Computed values

formula, system, functional, shortest Hg–O bond distance to the ligand's carboxyl O [Å], longest bond distance between Hg and a carboxyl O of the ligand [Å], d(Hg–OH) [Å], bond length R(Hg–OH₂) [Å]
[Hg(C₂O₄)(OH)(H₂O)]− in water, "distorted seesaw, singlet, ligand bound by 2 carboxyl O; ligand, in any protonation state: oxalate", B3LYP-D4/C-PCM with no outer waters, 2.106, 2.491, 2.026, 2.737